DFT results

- K₂PdS₂ (space group Immm, no. 71): DFT-HSE06 magnetic moment per atom 0.00 Bohr magnetons per atom